Calculated properties

clean (111) surface of platinum, Ti atom (in C6H18N3Ti; bonded to 3 N, and to 3 Pt of the surface) of the adsorbed product of the step Ti(NMe2)4 → Ti(NMe2)3* + NMe2*, coverage 0.94 per nm² | PBEsol ΔSCF on r2SCAN+rVV10 geometries (remark: its lab check passed, but had no case like this; the program warned about the relaxation's electronic state; its calibration, in a metal, may not carry over; the product may have lower forms; less sure for a transition metal in a compound) | core-level Ti 2p3/2 binding energy (from the Fermi level, calibrated to one measured line): 454.86 eV
Mg-doped AlSb (F-43m, 5.4×10²⁰ cm⁻³, 3.12% of Al sites substituted), periodic array of neutral dopants, at the undoped r2SCAN+rVV10 lattice, no spin-orbit coupling | HSE06 on r2SCAN geometries (remark: not checked against measurements) | dopant scattering potential for holes (rms matrix element times cell volume, between states 0.51 Å⁻¹ apart and 0.21 eV from the band edge): 66 eV Å³
otherwise bare InP(110), reaction C2H5* + H* → C2H6(g) (recombinative desorption) at two bonded surface atoms (In-C2H5 and P-H), 1.47 nm² cell | transition-state theory on rev-vdW-DF2//r2SCAN+rVV10 (remark: r2SCAN+rVV10 missed its lab check on barriers; a higher saddle may lie on the way) | log10 of the rate constant of crossing the barrier in s⁻¹ (400 °C): 1.2 | log10 of the rate constant of crossing the barrier in s⁻¹ (550 °C): 3.4 | log10 of the rate constant of crossing the barrier in s⁻¹ (700 °C): 4.9
4H-SiC, substitutional vanadium impurity at the silicon site neighboring a substitutional phosphorus impurity at the carbon site, 4H polytype, charge 0, spin 1, on the quasi-cubic site of C and the quasi-cubic site of Si, about C3v symmetry, nucleus: V with 4 C at 1.99 to 2.47 Å and 1 P at 2.28 Å, part of the defect and with the most spin | DD-PBE0 on HSE06 geometries (remark: not checked against measurements) | quadrupole coupling eQVzz/h of ⁵¹V: 0.82 MHz
Ge(110) with a single hydrogen atom chemisorbed on each first-layer germanium atom, etch step (*Ge)(*GeH)2Ge• + CH2F2(g) → (*Ge)(*GeH)2GeF + CH2F(g) (the dangling bond taking F from CH2F2), 1.36 nm² cell | r2SCAN+rVV10 | Ge-F distance at the transition state (a bond that the reaction forms): 2.06 Å | F-C distance at the transition state (a bond that the reaction breaks): 1.79 Å | lower bound on the transition state's imaginary frequency: 631 cm-1
gaseous SiH(NMe2), name: (dimethylamido)hydridosilicon | G0W0@ωB97X-D3(BJ)//ωB97X-D3(BJ) (remark: not checked against measurements) | binding energy of occupied level 10 (counted from the highest, with levels of like energy grouped): 21.1 eV | binding energy of occupied level 11 (counted from the highest, with levels of like energy grouped): 23.3 eV | binding energy of occupied level 12 (counted from the highest, with levels of like energy grouped): 28.1 eV
GaP, Ti$_{Ga}$ defect, net spin 0 μB at charge +1 and 1 μB at charge 0 | HISS (remark: this method missed its lab check) | transition level above valence band (+1/0): 0.41 eV | transition level below conduction band (+1/0): 2.14 eV [observed: GaP (F-43m): defect level above the valence band 1 eV (for Ti, donor, Ti3+/Ti4+, Ga site, capacitance spectroscopy), defect level above the valence band 1 eV (for Ti, donor)]
W diffusion along the coincidence interface of Ru(0001) with Ta-terminated WC-type TaN(0001), matched at 16:13 surface cells, rotated by 13.9°, TaN strained by 2.2% and 2.2% | r2SCAN (remark: this method missed its lab check; an idealized interface; metastable, as the host can rebuild around the defect) | migration barrier of the pair of substitutional W and a vacancy on Ru sites (along [2-1-10]): 2.82 eV | migration barrier of the pair of substitutional W and a vacancy on Ru sites (along [01-10]): 2.82 eV
amorphous In-Ga-Zn-O (In:Ga:Zn = 2:1:1), O atom (bonded to 1 In, 1 Ga and 1 Zn; 3.14 Å from the defect) at interstitial H (charge -1; as H on metal; nearest metals In at 1.8 Å, In at 2.7 Å, Zn at 2.8 Å, Zn at 2.9 Å and Zn at 3.5 Å) | LAK on r2SCAN geometries (remark: such values missed their lab check; a learned potential made the glass; usually not the lowest form at this charge; the sign means little, as η is near 1) | quadrupole coupling C_Q of ¹⁷O: -4.87 MHz
WC (#187), B bound to the W vacancy, B next to 2 C, including the vacancy's formation, B taken from B2H6 with release of H2, removed W referred to the pure element | PBEsol on rescaled r2SCAN geometries (remark: not checked against measurements) | solution energy (without zero-point energy): 5.68 eV | solution energy (with zero-point energy from r2SCAN): 5.37 eV
amorphous In-Zn mixed oxide with a molar In-to-Zn ratio of 2:1, O atom (bonded to 2 In and 2 Zn; 3.66 Å from the defect) at interstitial H (charge +1; as a hydroxyl; nearest metals Zn at 2.4 Å, In at 2.5 Å, Zn at 2.5 Å, In at 2.9 Å and Zn at 3.1 Å) | HSE06 on r2SCAN geometries (remark: such values missed their lab check; a learned potential made the glass) | quadrupole coupling C_Q of ¹⁷O: 2.65 MHz
ZrSiO$_4$ (#141), P$_{Si}$ defect, charge 0, spin 1/2, about Cs symmetry, nucleus: P with 4 O at 1.52 to 1.55 Å, part of the defect, 3.69 Å from the atom with the most spin | HSE06 (remark: this charge is never the stable one) | net spin on the atom (in its Voronoi cell): 0.008 electrons | net p spin on the atom (in its PAW sphere): 0.004 electrons | net d spin on the atom (in its PAW sphere): 0.003 electrons
W monomer on a monolayer of Ir strained pseudomorphically to Cu(111) | RPBE (remark: the same calculation in r2SCAN+rVV10 missed its lab check on metal adatoms; the adatom is metastable, as it's lower once it enters or rearranges the surface; the adatom is partly embedded, or the surface buckles under it; the added element's arrangement is assumed) | adsorption energy from the free atom (negative if bound): -6.112 eV
SiO2 on the polar faces of Al0.25Ga0.75N, N atom (bonded to 1 Al at 1.83 Å and 3 Ga at 1.96 to 2.06 Å; 2.8 Å from the defect's centre; 1.2 Å into the Al0.25Ga0.75N from the interface at the metal face (0001) of Al0.25Ga0.75N) at a Ga dangling bond (backed by three N) with added F (charge 0; 0.2 Å into the Al0.25Ga0.75N from the interface at the metal face (0001) of Al0.25Ga0.75N) in a stack | r2SCAN ΔSCF on HSE06 geometries (remark: atoms' shifts narrowly missed their lab check; one small model of the interface) | core-level N 1s binding-energy shift (relative to the mean line inside the Al0.25Ga0.75N without the defect): 0.47 eV
LuAlSi (#63) | RPBE (remark: not checked against measurements) | ballistic conductance per area (across the (001) plane): 0.363 ×10¹⁵ S/m² | ballistic conductance per area (across the (100) plane): 0.527 ×10¹⁵ S/m² | ballistic conductance per area (across the (010) plane): 0.290 ×10¹⁵ S/m² | ballistic conductance per area (across the (110) plane): 0.500 ×10¹⁵ S/m² | ballistic conductance per area (across the (101) plane): 0.468 ×10¹⁵ S/m² | ballistic conductance per area (across the (011) plane): 0.358 ×10¹⁵ S/m²
amorphous In-Zn oxide (In:Zn = 5:1), O atom (bonded to 3 In; 2.65 Å from the defect) at an O vacancy holding one H (charge +1; as H on metal; the missing O was bonded to 3 In; nearest metals In at 1.9 Å, In at 2.0 Å, In at 2.1 Å, Zn at 3.5 Å and In at 3.5 Å) | r2SCAN (remark: such values missed their lab check; a learned potential made the glass) | quadrupole coupling C_Q of ¹⁷O: 6.11 MHz | field-gradient asymmetry η: 0.40
reaction Mo(CH2CHCH2)Cp(CO)2* → MoCp(CO)2* + CH2CHCH2* on Mo(110) precovered with 11.4 O per nm², 1.75 nm² cell | rev-vdW-DF2 (remark: this method missed its lab check on clean surfaces' barriers; the layer has a lower arrangement that the search missed; the layer rearranges into a higher form than its reference, and a lower one may exist) | energy of the transition state relative to the gas-phase reactant: -1.26 eV
amorphous Ru$_{50}$Nb$_{50}$ (a-Ru$_{50}$Nb$_{50}$), melt-quenched | PBEsol (remark: a learned potential made the glass) | shortest distance from Nb to the nearest Nb: 2.58 Å | shortest distance from Nb to the nearest Ru: 2.38 Å | shortest distance from Ru to the nearest Ru: 2.43 Å
the reaction Ir(MeCp)(cod)* → Ir(cyclo[CCH2CH2CHCHCH2CH2CH])(MeCp)* + H* on Ir(111) precovered with 3.7 N per nm², 1.61 nm² cell, cod: 1,5-cyclooctadiene | RPBE//rev-vdW-DF2 (remark: any barrier to entering the layer is left out) | energy of the transition state relative to the gas-phase reactant: 1.35 eV
amorphous In-Ga-Zn oxide (In:Ga:Zn = 5:1:6), O atom (bonded to 2 In and 2 Zn; 3.71 Å from the defect) at interstitial H (charge +1; as a hydroxyl; nearest metals In at 2.6 Å, In at 2.7 Å, In at 2.7 Å, Zn at 2.9 Å and Ga at 2.9 Å) | r2SCAN (remark: not checked against measurements; a learned potential made the glass; includes a lasting rearrangement of the glass; without the cell's charged background, about 0.2 eV higher per unit of positive charge; with the core hole its sign may differ) | initial-state O 1s binding-energy shift (relative to its element's mean in the defect-free film): -0.10 eV | initial-state O 1s binding-energy shift (relative to the same atom without the defect): 0.17 eV
NiCl$_2$(10-14) with an extra NiCl$_2$ formula unit, reaction Ni* + Cl* + H(Me2amd)(g) → Ni(Me2amd)* + HCl(g) (Me2amd = N,N'-dimethylacetamidinate) at the added Ni atom (originally bonded to 4 Cl), 1.44 nm² cell | r2SCAN+rVV10 (remark: not checked against measurements) | reaction energy of the ligand's uptake: -0.78 eV
amorphous In-Ga-Zn-O (In:Ga:Zn = 3:2:1), 14 O atoms (those within 4 Å of the defect) at interstitial H (charge -1; as H on metal; nearest metals In at 1.8 Å, Ga at 2.0 Å, Zn at 2.0 Å, Ga at 2.8 Å and Ga at 3.1 Å) | r2SCAN (remark: not checked against measurements; a learned potential made the glass; usually not the lowest form at this charge; without the cell's charged background, about 0.2 eV higher per unit of positive charge) | mean initial-state O 1s binding-energy shift (relative to the same atoms without the defect): 0.02 eV
first intermediate in the aqueous cleavage of the Si-B bond of SiF3-BH3⁻ (a cluster model of boron-doped silicon) by OH⁻, 3 further explicit waters, etchant at 1 mol/L, associative path; at this point: adduct | ωB97M-V/SMD//B3LYP-D4 (remark: continuum solvation is poor at so high a charge) | Si-B Wiberg bond order (bond to the leaving group): 0.94 | intrinsic atomic orbital charge on the central Si: 1.69 e | intrinsic atomic orbital charge on the leaving B: -0.87 e | Si-O Wiberg bond order (new bond): 0.65
hydroxylated β-Ga$_2$O$_3$(010) surface with 5.8 terminal and 5.8 bridging OH groups per nm², surface O atom (bonded to H and Ga, and to Ga of the adsorbate; donating an H bond to O; 0.5 Å below the adsorbate-free surface's top heavy atom; one of 2 alike) beside the adsorbed product of the step O-H* + O-GaEt2* → (O)2GaEt* + C2H6 (earlier: GaEt3 binds at O-H and loses Et as C2H6), coverage 0.73 per nm² | PBEsol ΔSCF on r2SCAN+rVV10 geometries (remark: its lab check passed, but had no case like this; the product may have lower forms) | core-level O 1s binding energy (from the vacuum level of the adsorbate-free surface, calibrated to one measured line): 536.31 eV | core-level O 1s binding-energy shift (relative to the substrate's own line): 0.54 eV